Calculated properties

Compound & Symmetry & Functional & Remark & Formation energy per atom [eV atom⁻¹] \\
\hline
Mg2RuAl & P63/mmc & WC & doubtful: it includes the strain energy of another functional's geometry & -0.2 \\
tetragonal Tb$_{2}$O$_{2}$Se & #139 & PBEsol & - & -3.1 \\
monoclinic CaMg$_{5}$AlGa & #15 & r2SCAN+D3(BJ)-ATM & - & -0.1 \\
orthorhombic PbCdSn$_{2}$Se$_{4}$ & #67 & LDA & doubtful: it includes the strain energy of another functional's geometry & -0.5 \\